DFT results

DFT (r2SCAN) predicts that K2AuBr2Cl2 (Cmmm) (-0.5% (001) biaxial strain) has a lowest optical phonon at the zone centre (negative if imaginary) of 47.88 cm⁻¹.
DFT (PBEsol) gives PbCd3SSe3 (Pmm2) a lowest optical phonon at the zone centre (negative if imaginary) of 12.79 cm⁻¹, a mean electronic relative permittivity of 7.465 and a long-wavelength refractive index (mean over directions) of 2.732.
PET-OMat-S (machine-learned potential) gives CuIn4AlSe8 (P-42m) a lowest optical phonon at the zone centre (negative if imaginary) of 42.69 cm⁻¹.
PET-OMat-S (machine-learned potential) gives cubic Ni4N (-0.8% (001) biaxial strain) a lowest optical phonon at the zone centre (negative if imaginary) of 115.8 cm⁻¹.
SevenNet-0 (machine-learned potential) gives W (P6/mmm) a lowest optical phonon at the zone centre (negative if imaginary) of -86.71 cm⁻¹.
DFT (r2SCAN) gives Mg4GeSe5 (I4/m) (+1% biaxial strain in the (001) plane) a lowest optical phonon at the zone centre (negative if imaginary) of -53.04 cm⁻¹, a mean electronic relative permittivity of 9.602 and a long-wavelength refractive index (mean over directions) of 3.099.
hybrid DFT (HSE06) predicts that ordered Ba0.5Sr0.25Ca0.25S (P2/m) has a lowest optical phonon at the zone centre (negative if imaginary) of 69.43 cm⁻¹.
hybrid DFT (HSE06) predicts that NaAgCdGeSe4 (I-4) (+1% [100] uniaxial strain, lateral dimensions fixed) has a lowest optical phonon at the zone centre (negative if imaginary) of 34.94 cm⁻¹.
DFT (r2SCAN) gives Zr2TiCu (P4/mmm) a lowest optical phonon at the zone centre (negative if imaginary) of 112.6 cm⁻¹.
DFT (PBEsol) predicts that CaZnBr2 (R-3m) (fixed CaHgBr2 cell) has a lowest optical phonon at the zone centre (negative if imaginary) of -31.64 cm⁻¹, a mean electronic relative permittivity of 3.300, a long-wavelength refractive index (mean over directions) of 1.817 and a birefringence (extraordinary less ordinary index) of -0.159.
MACE-MPA-0 (machine-learned potential) predicts that ScInS2 (R3m) has a lowest optical phonon at the zone centre (negative if imaginary) of 44.83 cm⁻¹.
DFT (PBEsol) gives Cs3LaLu2S6 (Cm) a lowest optical phonon at the zone centre (negative if imaginary) of 53.39 cm⁻¹, a mean electronic relative permittivity of 5.261 and a long-wavelength refractive index (mean over directions) of 2.294.
PET-OMat-S (machine-learned potential) gives Y2CuAu (Fm-3m) a lowest optical phonon at the zone centre (negative if imaginary) of 56.79 cm⁻¹.
MACE-MPA-0 (machine-learned potential) predicts that ordered Sr0.5Ca0.5S (R-3m) has a lowest optical phonon at the zone centre (negative if imaginary) of 119.0 cm⁻¹.
DFT (r2SCAN) predicts that Ta2MoNi (P4/mmm) (remark: doubtful: differences from other cells or methods may come from unequal k-meshes, smearings or other settings) has a lowest optical phonon at the zone centre (negative if imaginary) of 93.81 cm⁻¹.
DFT (PBEsol) gives ordered In0.4Ga0.6N (I-4m2) a lowest optical phonon at the zone centre (negative if imaginary) of 85.33 cm⁻¹, a mean lattice thermal conductivity at 300 K of 74.74 W/(m K), a lattice thermal conductivity across the c axis at 300 K of 88.67 W/(m K) and a mean lattice thermal conductivity at 300 K with a single isotope of each element of 81.52 W/(m K).